Simulation summary

When Fe<sub>3</sub>Ni (space group R-3m) is calculated with HISS, the net moment is 2.41 μB per atom. When a neutral Zr antisite on the Rh site in Zr<sub>2</sub>MoRh (space group P4/mmm) (cell size N<sub>atoms</sub> = 32) is calculated with PBEsol, the density of states within about 0.4 eV of the Fermi level is 0.827 states/eV per atom. When Rb<sub>2</sub>H<sub>2</sub>Te (space group C2/c) is calculated with r2SCAN (remark: doubtful), the hole mass (harmonic mean over directions) is 3.195 m_e. When K<sub>2</sub>H<sub>2</sub>VOF<sub>5</sub> (space group C2/c) is calculated with HSE06, the calculated gap between filled and empty levels is 3.588 eV and the largest spin moment on one atom is 1.634 μB.